Cu(111) with 1.1 Br per nm² on its terrace, etch step *CuBr + *Br → CuBr2(g) (the Cu is an adatom, and takes Br from the terrace), 0.88 nm² cell by rev-vdW-DF2//r2SCAN+rVV10 (remark: not checked against measurements; its electronic state is in doubt; the open-shell product is less sure) -> reaction energy (to the separated products) 2.90 eV, desorption energy of the gaseous product 2.96 eV
TiN(100) (clean surface), reaction [C5H9O2]* + MoCl5 → Cl* + [C5H9O2]MoCl4* at a full inhibitor layer of pivalic acid (bound by tBuCOOH → C5H9O2* + ½ H2; 3.9 per nm²), 1.78 nm² cell by r2SCAN+rVV10 (remark: not checked against measurements; from a constrained structure, not a true saddle; the adsorbed precursor is ionized, so this holds only at about one per cell; the reference layer relaxed to a lower form) -> activation barrier (from the adsorbed state) 3.58 eV
amorphous Ta<sub>2</sub>O<sub>5</sub> with 4.7 OH/nm², band of the bend of OH bonded to Ta (the highest in wavenumber of 3 such; one mode per cell), 1.3 nm² cell by DFT-PBEsol (remark: not checked against measurements; one small patch, and a learned potential made the glass) -> infrared intensity (per cell, field normal to the surface) 73 km/mol
hydrogen-terminated Si(110) surface, reaction GeH3SiH3(g) + H* → SiH3* + GeH4(g) (exchange with a surface group; the molecule's Si atom gives one of its own H atoms to the leaving group, and takes the surface's) at a surface Si atom, 1.25 nm² cell by rev-vdW-DF2//r2SCAN+rVV10 (remark: not checked against measurements) -> adsorption energy before reaction (negative if bound) -0.26 eV, reaction energy (from the separated reactants to the separated products) -0.10 eV, reaction energy (from the separated reactants to the adsorbed products, before desorption) -0.27 eV, desorption energy of the gaseous product 0.17 eV
gaseous FeI(CO), name: carbonyliodoiron by CCSD(T)//ωB97X-D3(BJ) (remark: not checked against measurements; probably a little low, as the bonds to iodine come out too short) -> vertical electron affinity 1.45 eV, anion vertical detachment energy 1.80 eV
CO<sub>2</sub>* → CO* + O* on Ir(211) by non-spin-polarized r2SCAN+rVV10//rev-vdW-DF2 (remark: the same calculation in rev-vdW-DF2 missed its lab check; these minima needn't be the lowest) -> forward barrier from the local minimum just before the transition state 0.110 eV, reverse barrier from the local minimum just after the transition state 1.298 eV
interstitial N in the Ru(0001) subsurface, the most weakly bound atom of an adsorbed layer of 10.5 N atoms/nm² (6 per cell), with the others left on the surface, most stable site 2.15 to 4.3 Å deep by rev-vdW-DF2 (remark: this method missed its lab check on pure metals; reference state: metastable, as a structure with two adatoms bonded lies lower) -> energy relative to N on the surface 1.01 eV
Si<sub>0.5</sub>Ge<sub>0.5</sub>(100)-(2×1):H (1 H per dimer atom), reaction SiH4 → SiH3* + H* (opening one of the surface's Si-Ge bonds), 1.22 nm² cell by optB88-vdW//r2SCAN+rVV10 (remark: not checked against measurements; one random arrangement of the alloy) -> reaction energy (from the separated reactants to the adsorbed products) -0.30 eV
amorphous InGaZnO4 of low density (4.75 g/cm³), O atom (bonded to 2 Ga and 1 Zn at 1.82 to 1.94 Å) (the higher in coupling of 2 such), defect-free, quenched sample 6 by r2SCAN with semicore states (remark: such values missed their lab check; a learned potential made the glass) -> quadrupole coupling C_Q of ¹⁷O 6.02 MHz
nitrogen vacancy (V_N) in the vicinity of the Si<sub>4</sub>O<sub>5</sub>N<sub>2</sub>/Si(001) interface, 1.9 Å into the amorphous Si4O5N2 from interface 2, at a site bonded to 3 Si by HISS (remark: one site in one model; one charge is only metastable; the defect moves or rebonds away from this site; the same calculation in HSE06 missed its lab check) -> transition level above valence band of Si (+1/-1) 1.94 eV
h-BN-like bulk AlN (layers kept flat) with 4.17% cation-site Mg and 4.17% anion-site O substitution, stress-free, one quasi-random Al46Mg2N46O2 cell by HSE06 on r2SCAN+rVV10 geometries (remark: this method missed its lab check) -> calculated band gap (counting any defect levels) 4.64 eV
amorphous SiO<sub>2</sub> with 4.1 OH/nm², reaction O-H* + HfCl4 → O-HfCl3* + HCl at a full inhibitor layer of trimethoxy(propyl)silane (bound by Si(nPr)(OMe)3 + H* → SiC5H13O2* + CH4O; 2.8 per nm²), 1.45 nm² cell by HSE06-D3(BJ)//r2SCAN+rVV10 (remark: not checked against measurements; an unconfirmed saddle; one patch of a glass that a learned potential made; the slab has a lower form) -> transition-state energy (relative to the separated reactants) 0.09 eV, activation barrier (from the adsorbed state) 1.03 eV, shift of the transition-state energy by the inhibitor (inhibited less uninhibited surface, each at its best site) 0.83 eV
cyclo[C(CHCH<sub>2</sub>)CHCHCHCHCH] surface species on molybdenum (321) by rev-vdW-DF2 (remark: this method missed its lab check on binding energies) -> harmonic free energy of adsorption at 10 Pa (200 °C) -2.51 eV, harmonic free energy of adsorption at 10 Pa (300 °C) -2.19 eV, harmonic free energy of adsorption at 10 Pa (400 °C) -1.87 eV
bilayer of α-In2Se3-type Ga2Se3 (fourfold side up) on α-In2Se3-type Ga2Se3 (fourfold side down) in AbBcA AbCcA stacking, sites lettered from the bottom, anions in capitals by optB86b-vdW (remark: not checked against measurements; sensitive to the choice of valence shells) -> energy relative to AbBcA BcAaB stacking 93.28 meV per unit cell, interlayer spacing between the facing atomic planes 3.820 Å
organosilicate glass (SiCOH) with one methyl group to each Si (modelled as Si22C22O33H66), reaction Si-CH3 + HCl → Si-Cl + CH4 of one molecule with one Si-CH3 bond, mean over 3 typical bonds by r2SCAN+rVV10 (remark: barely checked against measurements; the glass is a bond-switching model; probably about 0.2 eV too low, to judge by coupled cluster on molecules) -> transition-state energy (relative to the free gas and the empty glass) 1.60 eV, activation barrier (from the molecule's lowest state beside the bond) 2.08 eV
gas-phase dissociation BH(NMe2) → BH + NMe2 by ωB97M-V//ωB97X-D3(BJ) (remark: not checked against measurements) -> bond dissociation energy at 0 K 4.57 eV
wolfram (Im-3m), interstitial B (B<sub>i</sub>) diffusion by r2SCAN+rVV10 + harmonic transition-state theory on rescaled r2SCAN geometries and vibrations (remark: the same calculation in r2SCAN missed its lab check on diffusivities) -> log10 of the diffusivity in m²/s (100 °C) -29.7, log10 of the diffusivity in m²/s (400 °C) -19.4, log10 of the diffusivity in m²/s (800 °C) -14.6, activation energy of diffusion (Arrhenius slope at 400 °C) 1.72 eV, log10 of the diffusion prefactor D0 in m²/s (400 °C) -6.5
the aqueous cleavage of the Ge-Ge bond of GeH2(GeH3)-GeH3 (a cluster model of germanium) by water (helped by HF), 3 further explicit waters, etchant at 1 mol/L, direct path with no adduct by ωB97M-V/SMD//B3LYP-D4 (remark: this method missed its lab check; the change with temperature is unreliable; ωB97M-V's barriers for Ge and SiGe are far above those from measured etch rates) -> Gibbs energy barrier at 80 °C (largest rise from the reactants or any minimum reached first) 174.5 kJ/mol, log10 of the Eyring rate per bond in s⁻¹ (80 °C, 1 mol/L of etchant) -12.9
V,N-codoped monoclinic Hf<sub>0.5</sub>Zr<sub>0.5</sub>O<sub>2</sub> (P21/c) with V on 6.25% of cation sites and N on 3.12% of anion sites, stress-free, one quasi-random Hf15Zr15V2O62N2 cell by DFT-HSE06 -> mean static permittivity (at fixed strain) 19.0, lowest principal static permittivity (at fixed strain) 16.6, middle principal static permittivity (at fixed strain) 20.1, highest principal static permittivity (at fixed strain) 20.3
amorphous In-Ga-Zn-O (In:Ga:Zn = 5:1:6), In atom (neighbours O at 2.05, 2.06, 2.07 and 2.10 Å; nearest metal Ga at 3.16 Å; 2.16 Å from the defect) at an O vacancy (charge +1; the missing O was bonded to 2 In and 2 Zn; nearest metals In at 2.0 Å, Zn at 2.1 Å, In at 2.2 Å, Zn at 2.6 Å and Ga at 3.6 Å) by LAK on r2SCAN geometries (remark: a learned potential made the glass; this form is never the stable one in HSE06) -> net s spin on the atom (in its PAW sphere) 0.006 electrons, net p spin on the atom (in its PAW sphere) 0.001 electrons, net d spin on the atom (in its PAW sphere) 0.004 electrons
cyclo[C(O)CCHCHCHCCH<sub>2</sub>CH<sub>2</sub>](ads) → CCHCHCHCCH<sub>2</sub>CH<sub>2</sub>CO(ads) on Rh(211) by harmonic transition-state theory on rev-vdW-DF2 (remark: this method missed its lab check on barriers) -> log10 of the forward rate constant in s⁻¹ (200 °C) 3.2, log10 of the forward rate constant in s⁻¹ (300 °C) 4.9, log10 of the forward rate constant in s⁻¹ (400 °C) 6.1, log10 of the backward rate constant in s⁻¹ (300 °C) 0.2
Ru(0001) under a methylated silica monolayer that faces it with 4 metal-bound oxygens per Si8O12 cell, a model of a low-k dielectric by DFT-r2SCAN (remark: not checked against measurements; an idealized interface) -> energy gained as the hydroxylated monolayer bonds to the metal and releases H2 (positive if favorable) 0.328 J/m²
the aqueous cleavage of the Si-Ge bond of Si(GeH3)(OH)2-GeH3 (a cluster model of SiGe) by water (helped by NH3), 3 further explicit waters, etchant at 1 mol/L, associative path by ωB97M-V/C-PCM//B3LYP-D4 (remark: this method missed its lab check) -> Gibbs energy of the reactant complex relative to the separated reactants (25 °C) 15.6 kJ/mol, Gibbs energy of the first intermediate relative to the separated reactants (adduct, 25 °C) 54.0 kJ/mol, Gibbs energy of the second intermediate relative to the separated reactants (with the bond broken and a new group on the center, 25 °C) -1.7 kJ/mol, Gibbs energy of the third transition state relative to the separated reactants (H transfer, 25 °C) 10.6 kJ/mol, Gibbs energy of the product complex relative to the separated reactants (25 °C) -67.0 kJ/mol
gas-phase protolysis MoOCl4 + (CH3)2NNH2 → MoO(CH3N(CH3)NH)Cl3 + HCl by transition-state theory with Eckart tunneling on ωB97M-V//ωB97X-D3(BJ) (remark: this method missed its lab check on rates; overstated, as the saddle lies below the reactants) -> log10 of the rate constant in cm³ molecule⁻¹ s⁻¹ (100 °C, high-pressure limit) -9.6, log10 of the rate constant in cm³ molecule⁻¹ s⁻¹ (200 °C, high-pressure limit) -10.3, log10 of the rate constant in cm³ molecule⁻¹ s⁻¹ (300 °C, high-pressure limit) -11.1, log10 of the rate constant in cm³ molecule⁻¹ s⁻¹ (400 °C, high-pressure limit) -11.7
SiI3N(CH3)2 adsorbed on Si-terminated ZrSi2(021) (axes c < a < b) by optB88-vdW//rev-vdW-DF2 (remark: the same calculation in rev-vdW-DF2 missed its lab check; some starts fell apart, so it may be short-lived) -> adsorption energy (negative if bound) -1.14 eV, formation energy (against CH4(g), NH3(g), SiH4(g), HI(g) and H2(g)) -1.90 eV
amorphous In-Ga-Zn-O (In:Ga:Zn = 1:3:6), O atom (bonded to 1 In, 1 Ga and 1 Zn; 2.08 Å from the defect) at an O vacancy (charge +2; the missing O was bonded to 1 In, 1 Ga and 1 Zn; nearest metals Ga at 2.3 Å, Zn at 2.4 Å, In at 2.5 Å, Ga at 2.7 Å and Zn at 3.2 Å) by DFT-r2SCAN (remark: not checked against measurements; a learned potential made the glass; without the cell's charged background, about 0.2 eV higher per unit of positive charge; with the core hole its sign may differ) -> initial-state O 1s binding-energy shift (relative to its element's mean in the defect-free film) 0.15 eV, initial-state O 1s binding-energy shift (relative to the same atom without the defect) 0.66 eV
A-lanthanum(III) oxide, Vac<sub>O</sub>-Si<sub>La</sub> associate, in its lowest form at each charge by DFT-HSE06 (remark: it may have changed its form; not checked against measurements) -> change in formation energy at +2% biaxial strain in the (001) plane (charge +3, Fermi level at the valence band top) 489 meV
the Σ3 (111)[1-10] symmetric tilt grain boundary in CsCl-type RhAl by DFT-r2SCAN (remark: not checked against measurements) -> work of separation 3.26 J/m²
decomposition of surface-bound CH<sub>3</sub>C(C)CH<sub>2</sub> to surface-bound CH<sub>2</sub>CC and CH<sub>3</sub> on aluminum-terminated RuAl(100) by r2SCAN+rVV10//rev-vdW-DF2 (remark: the same calculation in rev-vdW-DF2 missed its lab check; a stray imaginary mode, so a lower structure may lie near) -> activation barrier from the adsorbed reactant 1.42 eV
In interstitial in a-W<sub>2</sub>N, relaxed from the largest voids, mean over sites by DFT-r2SCAN (remark: a learned potential made the glass) -> Bader charge of In (at the easiest hop's saddle) 0.60 e, Bader volume of In (at the easiest hop's saddle) 17.3 Å³, magnetic moment of In (at the easiest hop's saddle) 0.0 μB, distance from In to its nearest atom (at the easiest hop's saddle) 2.34 Å
polar orthorhombic (Pca21) Hf0.5Zr0.5O2 with Gd on 6.25% of the cation sites and compensating vacancies on 1.56% of the O sites, clamped to the polar phase's (111) plane at +3% biaxial strain, in its own lowest orientation, one quasi-random Hf15Zr15Gd2O63 cell by DFT-PBEsol (remark: not checked against measurements) -> shortest edge of the pseudocubic cell 5.122 Å, middle edge of the pseudocubic cell 5.131 Å, longest edge of the pseudocubic cell 5.318 Å
a-In-Ga-O (cation ratio In:Ga = 1:1), O atom (bonded to 2 In and 1 Ga; 3.20 Å from the defect) (the lower in coupling of 2 such) at an O vacancy (charge 0; the missing O was bonded to 2 In and 1 Ga; nearest metals In at 1.6 Å, In at 1.8 Å, Ga at 2.2 Å, Ga at 3.6 Å and Ga at 3.7 Å) by LAK on r2SCAN geometries (remark: such values missed their lab check; a learned potential made the glass) -> quadrupole coupling C_Q of ¹⁷O 4.51 MHz